MgO (Fm-3m), B on Mg's site next to Sc on Mg's site, charge +2, Cs symmetry, local vibrational mode: the 2nd highest of 4 / r2SCAN (remark: its lab check passed, but had no case like this) / isotope shift of the harmonic wavenumber (¹⁰B in place of ¹¹B at the defect's B): 41.6 cm-1 / isotope shift of the harmonic wavenumber (¹⁸O in place of ¹⁶O at an O 1.41 Å from the defect's B): -8.5 cm-1
wurtzite GaN (P63mc), B on Ga's site next to a vacancy of N, charge +1, C3v symmetry, local vibrational mode: the 4th highest of 5, in a phonon gap / r2SCAN (remark: its lab check passed, but had no case like this) / isotope shift of the harmonic wavenumber (¹⁰B in place of ¹¹B at the defect's B): 5.1 cm-1
4H-SiC, Si-Mg pair (Si_C–Mg_Si), 4H polytype, charge -1, C3v symmetry, local vibrational mode: the 3rd highest of 4, 2-fold degenerate, in a phonon gap / r2SCAN (remark: its lab check passed, but had no case like this) / isotope shift of the harmonic wavenumber (²⁶Mg in place of ²⁴Mg at the defect's Mg): -2.9 cm-1
ferroelectric orthorhombic HfO2, O-H pair (O_i–H_i), charge -3, C1 symmetry, local vibrational mode: the 3rd highest of 4 / r2SCAN / isotope shift of the harmonic wavenumber (¹⁸O in place of ¹⁶O at the defect's O): -1.9 cm-1
cubic Y2O3 (No. 206), H-Ge pair (H_i–Ge_Y), charge +2, C1 symmetry, local vibrational mode: the 2nd highest of 3 found about its light atoms, a bend or wag of H across its bond to O / r2SCAN / isotope shift of the harmonic wavenumber (D in place of the defect's H): -244.8 cm-1 / harmonic H/D wavenumber ratio (D in place of the defect's H): 1.341 / isotope shift of the harmonic wavenumber (¹⁸O in place of ¹⁶O at an O 0.99 Å from the defect's H): -2.4 cm-1
zinc-blende InP (No. 216), Si-C pair (Si_In–C_P), charge 0, C3v symmetry, local vibrational mode: the 4th highest of 6 found about its light atoms / r2SCAN (remark: further local modes may be missing; may lie within the host's longitudinal optical band) / isotope shift of the harmonic wavenumber (¹³C in place of ¹²C at the defect's C): -1.2 cm-1 / isotope shift of the harmonic wavenumber (³⁰Si in place of ²⁸Si at the defect's Si): -4.0 cm-1
bixbyite In2O3 (Ia-3), Mg on In's site next to Si on In's site, charge 0, C1 symmetry, local vibrational mode: the 2nd highest of 6 found about its light atoms, mainly a stretch of O-Si / r2SCAN (remark: its lab check passed, but had no case like this; the structure may be metastable in r2SCAN; further local modes may be missing) / isotope shift of the harmonic wavenumber (³⁰Si in place of ²⁸Si at the defect's Si): -4.8 cm-1 / isotope shift of the harmonic wavenumber (¹⁸O in place of ¹⁶O at an O 1.69 Å from the defect's Si): -14.1 cm-1